First-principles data

* SrYAgTe3 (#63), (011) slab, Ag termination above Te, from the bulk band edges: r2SCAN+rVV10 CBM depth below vacuum 4.16 eV